Relaxed structures from a DFT study of the gas-phase addition Nb((CH3)3CN)(N(CH3)2)3 + N2H4 → Nb((CH3)3CNH)(N(CH3)2)3(NH2NH)

They can include metastable forms and fragments. Learned potentials proposed many of the starting structures.

A free molecule (10 C, 31 H, 6 N and 1 Nb atoms, singlet), relaxed in ωB97X-D3(BJ):
48
pbc="F F F"
Nb -0.53 -0.379 -0.052
C 2.596 0.047 2.979
H 2.571 -0.967 3.414
H 3.584 0.484 3.195
H 1.832 0.655 3.488
C 2.329 -0.006 1.466
C 3.433 -0.831 0.783
H 3.25 -0.881 -0.3
H 3.444 -1.861 1.178
H 4.431 -0.391 0.949
C 2.336 1.42 0.903
H 2.218 1.405 -0.188
H 3.285 1.926 1.144
H 1.509 2.009 1.329
N 1.028 -0.64 1.227
H 0.931 -1.466 1.806
C -3.521 -0.902 -0.468
H -3.484 -0.579 0.583
H -4.374 -0.386 -0.952
H -3.764 -1.988 -0.479
N -2.271 -0.612 -1.135
C -2.341 -0.959 -2.537
H -3.172 -0.43 -3.046
H -2.524 -2.046 -2.7
H -1.404 -0.695 -3.047
C 0.255 1.613 -2.073
H 1.201 2.182 -2.167
H -0.387 2.154 -1.364
H -0.245 1.627 -3.061
N 0.499 0.253 -1.624
C 1.401 -0.452 -2.504
H 0.995 -0.526 -3.533
H 2.375 0.07 -2.576
H 1.588 -1.468 -2.134
C -2.368 2.05 0.419
H -2.616 1.782 -0.616
H -3.302 2.029 1.014
H -1.996 3.094 0.437
N -1.374 1.137 0.961
C -1.106 1.469 2.353
H -0.735 2.509 2.452
H -2.027 1.394 2.963
H -0.356 0.788 2.769
N -0.873 -2.324 0.639
H -1.831 -2.655 0.577
N -0.239 -2.564 -0.63
H 0.596 -3.123 -0.51
H -0.846 -2.966 -1.333

The reactants' complex (10 C, 31 H, 6 N and 1 Nb atoms, singlet), relaxed in ωB97X-D3(BJ):
48
pbc="F F F"
Nb 0.283 0.405 0.106
C -3.17 -1.095 -1.071
H -3.305 -0.974 0.015
H -3.391 -0.137 -1.569
H -3.894 -1.845 -1.432
C -1.729 -1.531 -1.378
C -1.544 -1.703 -2.893
H -1.713 -0.746 -3.409
H -2.252 -2.448 -3.292
H -0.523 -2.043 -3.122
C -1.415 -2.849 -0.653
H -0.372 -3.146 -0.843
H -1.549 -2.721 0.433
H -2.077 -3.662 -0.994
N -0.833 -0.501 -0.905
C 3.296 0.269 -0.077
H 3.12 0.646 0.943
H 3.869 1.041 -0.63
H 3.95 -0.622 0.012
N 2.045 -0.055 -0.733
C 2.271 -0.64 -2.038
H 2.839 0.045 -2.7
H 2.857 -1.58 -1.967
H 1.313 -0.863 -2.524
C 1.215 3.189 0.087
H 1.858 2.656 0.81
H 1.861 3.479 -0.767
H 0.878 4.12 0.585
N 0.103 2.359 -0.324
C -0.767 3.007 -1.278
H -1.578 2.326 -1.575
H -1.221 3.93 -0.86
H -0.225 3.302 -2.199
C 1.021 0.512 3.127
H 0.538 0.1 4.039
H 0.607 1.522 2.966
H 2.096 0.643 3.374
N 0.826 -0.321 1.963
C 1.436 -1.626 2.108
H 1.01 -2.191 2.963
H 2.531 -1.559 2.276
H 1.277 -2.226 1.199
N -1.669 0.981 1.481
H -2.373 1.207 0.787
H -1.471 1.822 2.014
N -2.14 -0.096 2.284
H -2.585 0.247 3.129
H -1.307 -0.626 2.531
